Computed values

HSE06 predicts that cubic SnRu (Pm-3m) (remark: without LO-TO splitting) has a highest-frequency Γ mode without LO–TO splitting of 163 cm⁻¹. PET-MAD-S 1.6 (machine-learned potential) predicts that ScHfN2 (R-3m) has a V/N of 11 Å³ per atom. HSE06 predicts that monoclinic Ag2BaSiS2Te2 (C2) (biaxially strained by +0.8% in the (001) plane) has an a of 9.976 angstrom, a unit-cell edge length b of 8.461 angstrom, a lattice constant c of 7.135 angstrom, a mass per unit volume of 5.120 g cm⁻³, a mean nearest-neighbour (NN) spacing of 2.499 angstrom and a minimum first-shell distance around Si of 2.115 angstrom. r2SCAN predicts that cubic SnY3C (Pm-3m) has an electronic density of states near the Fermi level (within about 0.2 eV) of 0.414 states/eV per atom. rVV10 predicts that monoclinic SnTiZr2S6Se2 (Cm) has a V/N of 23 Å³ per atom. EAM (force field) predicts that Ta4FeCo (I422) (+3% shear strain between [110] and [001]) has a frequency of the lowest Γ-point optical mode (negative values denote imaginary frequencies) of 71.33 cm⁻¹. OFR2 gives NbRhSn (F-43m) (-0.75% uniaxial strain along [111]) an E(ε) − E(0) of 0.726 meV atom⁻¹ and a σ (uniaxial, tension positive) of -1.456 GPa. optB88-vdW predicts that orthorhombic Sc3Sb2S (Immm) (in the unit cell of Sc3As2S) has an electronic density of states near the Fermi level (within about 0.2 eV) of 0.347 states/eV per atom.